Simulation summary

DFT-PBEsol gives a (100) slab of La3Bi7 (Cmmm) (9.7 Å thick film) a density of states N(E) averaged over approximately EF ± 0.2 eV of 0.536 states/eV per atom. rev-vdW-DF2 gives a (101) slab of ordered TaW0.8Mo0.2 (P4/mmm) (12.6 Å thick film) a density of states N(E) averaged over approximately EF ± 0.2 eV of 0.727 states/eV per atom. vdW-DF-cx predicts that ZrTiC (C2/m) has a density of states N(E) averaged over approximately EF ± 0.2 eV of 0.641 states/eV per atom. r2SCAN+SOC predicts that a (110) slab of YPdAuIn (F-43m) (7.2 Å thick film) has a density of states N(E) averaged over approximately EF ± 0.2 eV of 0.453 states/eV per atom. r2SCAN+D3(BJ) gives a (10-10) slab of TaMo7 (R-3m) (6.4 Å thick film) a density of states N(E) averaged over approximately EF ± 0.2 eV of 0.891 states/eV per atom. DFT (LDA) gives a (110) slab of NiCuAl2 (Fm-3m) (4.1 Å thick film) (remark: doubtful) a density of states N(E) averaged over approximately EF ± 0.2 eV of 0.323 states/eV per atom. DFT-PBEsol predicts that SrRuPF (P4/nmm) has a density of states N(E) averaged over approximately EF ± 0.2 eV of 0.294 states/eV per atom, a modulus of rigidity (Hill average) of 48.29 GPa, a VRH Young's modulus of 123.4 GPa, an elastic modulus C11 of 177.3 GPa, an elastic modulus C12 of 77.53 GPa and an elastic modulus C13 of 61.61 GPa. r2SCAN+SOC gives a (001) slab of Ti2TaSi6 (C222) (19.6 Å thick film) a density of states N(E) averaged over approximately EF ± 0.2 eV of 0.394 states/eV per atom.